Calculated properties

According to r²SCAN, TlCaRhF6 (Imma) has a calculated E_g (direct) of 1.71 eV and a calculated energy gap including spin-orbit interaction of 1.65 eV.